When the Ni interstitial (Ni$_\text{i}$) in MgAl$_2$O$_4$ spinel (Fd-3m, no. 227) is calculated with HSE06 (remark: a lower state may be missing; this method missed its lab check on levels), the emission width at 300 K (hole capture at charge +1) is 0.88 eV.
We ran HSE06 on interstitial N in Ga3AlP4 (P-43m) (an ordered alloy) (remark: a lower state may be missing; this method missed its lab check on levels) and found that its emission width at 300 K (hole capture at charge -1) is 0.43 eV.
When the Ni interstitial (Ni$_\text{i}$) in ordered In$_{0.25}$Al$_{0.75}$P (P-43m, no. 215) (alloy with an ordered atomic arrangement) is calculated with DD-RSH-CAM (remark: a lower state may be missing; this method missed its lab check on levels), the emission width at 300 K (electron capture at charge +2) is 0.24 eV.